Computed values

[DFT (r2SCAN)] TiMo3N4 (space group Pm-3m): net magnetic moment μ = 0.06 μB per atom
[DFT (r2SCAN)] hexagonal Mn5Si3 (space group P63/mcm): net magnetic moment μ = 1.75 μB per atom
[DFT (r2SCAN)] L12 GaFe₃: net magnetic moment μ = 1.82 μB per atom
[DFT (r2SCAN)] Zn₆AgRh₅ (space group Immm): net magnetic moment μ = 0.00 μB per atom
[r²SCANh] delafossite copper scandium oxide (space group R-3m): net magnetic moment μ = 0.00 μB per atom
[DFT (r2SCAN)] SnRh₂ (space group Pnma) (remark: the magnetic order is undecided): net magnetic moment μ = 0.11 μB per atom
[r²SCAN+U] WVO₄ (space group Pbcn): net magnetic moment μ = 0.50 μB per atom
[DFT (r2SCAN)] MgCaBaP₂ (space group Cmc2₁): net magnetic moment μ = 0.00 μB per atom
[DFT (r2SCAN)] PdCrTiO6 (space group P42nm) (remark: the magnetic order is undecided): net magnetic moment μ = 0.00 μB per atom
[DFT (PBEsol)] AlCr₃C₂ MAX phase: net magnetic moment μ = 0.20 μB per atom
[DFT (r2SCAN)] GaCo₃Pr₃ (space group Cmcm) (remark: 4f moments left out): net magnetic moment μ = 0.00 μB per atom
[r²SCAN+U] V₃K₃O₈ (space group P-3m1): net magnetic moment μ = 0.00 μB per atom